DFT results

ordered PbZr0.5Ti0.5O3 (space group R3m) by PW91 (remark: doubtful: it includes the strain energy of another functional's geometry) -> ΔE (vs. Pmm2 phase) 3.79 meV atom⁻¹
ordered BaZr0.5Ti0.5O3 (space group Fm-3m) by GGA-PBEsol -> ΔE (vs. Pmm2 phase) -10.39 meV atom⁻¹
Sr2ZrTiO6 (space group I4/m) by rigid-ion Morse (force field) (remark: doubtful) -> ΔE (vs. Pmm2 phase) -23.54 meV atom⁻¹